Calculated properties

Task: estimate the DFT (PBE) result for Mg2PbZnTe4 (R3m).
Answer: ΔEf -0.58 eV/atom

Task: estimate the DFT (PBE) result for tetragonal Sn2CGe (P-4m2) (remark: doubtful: it includes the strain energy of another functional's geometry).
Answer: ΔEf 0.63 eV/atom